Computed values

Within PBEsol, AuSn3Sb (P21/c) is found to have a lattice parameter a of 10.04 Å, a unit-cell parameter b of 4.470 Å, a unit cell dimension c of 12.20 Å, a ρ_calc of 8.399 g cm⁻³, a ⟨d_NN⟩ of 2.781 Å and a β (conventional cell) of 103.0 degrees. NiRhF6 (No. 149) was studied in r²SCAN, where its lattice parameter a equals 4.788 Å and its unit cell dimension c equals 4.548 Å.